- Bi2Sb2SeSTe4, two-dimensional structure: HSEsol (remark: doubtful: it includes the strain energy of another functional's geometry) enthalpy of mixing from the two-dimensional end members BiSbSeTe2 and BiSbSTe2 of the same structure type 2.199 meV atom⁻¹